Computed values

monoclinic Co3Rh (space group P21/m) by LDA → shortest center-to-vertex distance in the Rh coordination polyhedron 2.447 Å, maximum first-shell Rh–neighbour separation r_max 2.577 Å
RhCu2Al6 (space group C2/m) by r2SCAN → shortest center-to-vertex distance in the Rh coordination polyhedron 2.507 Å, maximum first-shell Rh–neighbour separation r_max 2.798 Å